Calculated properties

- Cu1 Gd3 O6 (space group Cmc2₁): HSE06 hybrid DFT theoretical minimum vertical gap between the valence and conduction bands 1.97 eV
- rock-salt holmium monotelluride (space group Fm3̄m): r2SCAN meta-GGA ρ_calc 8.53 g cm⁻³, energy relative to competing phases 41 meV per atom, DOS at the Fermi level 0.54 per eV per atom